| formula | symmetry | system | theory | N–O bond length at the defect [angstrom] |
|---|---|---|---|---|
| rhombohedral LaAlO3 | No. 167 | pair made of O-site N and an O vacancy, C1-symmetric defect with net charge +3 | PBEsol at r²SCAN's lattice | 1.600 |